| Compound | Symmetry | Case | Functional | Remark | Magnetic moment per atom [μB/atom] | experimental value |
|---|---|---|---|---|---|---|
| GeMnSe<sub>4</sub> | C2/m, #12 | lattice parameters set to MnGeS<sub>4</sub> values | HSE06 | - | 0.48 | - |
| L10 FePd | P4/mmm, #123 | up-up-down spin configuration | PBEsol | - | 0.53 | FePd (disordered fcc, Fm-3m): saturation moment per atom 1.5 μB (298 K, atomically disordered) |
| KTiCl3 | P63/mmc | - | r2SCAN | doubtful | 0.23 | - |
| Co<sub>7</sub>Mn | P-6m2, #187 | - | SCAN+rVV10 | - | 1.87 | - |
| AlMn | Pm-3m, #221 | ε<sub>biax</sub> = +1% in the (110) plane, all other strains zero | r2SCAN | - | 1.62 | - |
| O<sub>4</sub>V<sub>2</sub>Zn | I4<sub>1</sub>/amd, #141 | - | SOGGA | - | 0.00 | - |
| Cl<sub>4</sub>FTiTl<sub>2</sub> | P4/mmm, #123 | - | HSE06 | - | 0.12 | - |
| Co<sub>4</sub>CuPd | P-6, #174 | - | PBEsol | - | 1.19 | - |
| FeNi<sub>2</sub>O<sub>6</sub>Rh | R3, #146 | R3-ordered, unlike-pair fraction 75% | HSE06 | doubtful: the run may have ended in a false, metastable or unconverged electronic or spin state | 0.30 | - |
| Pd9NiAg2 | P4/mmm | - | PBEsol | - | 0.13 | - |
| URuGa5 | P4/mmm | +2.4% [001] uniaxial strain, lateral dimensions fixed | PBEsol | - | 0.00 | - |
| CuAgIrBr6 | R3 | - | rVV10 | doubtful: the smearing may have much effect on the result | 0.10 | - |